According to rev-vdW-DF2//r2SCAN+rVV10, methoxo(methyl)bis(methylcyclopentadienyl)hafnium adsorbed on chlorinated m-HfO₂(1̄11) (2.3 terminal Cl/nm², 6.9 bridging Cl/nm²) (supercell area of 1.31 nm²) (remark: not checked against measurements; includes the strain of a crowded layer) has an energy of molecular adsorption, with negative values meaning bound of -0.67 eV.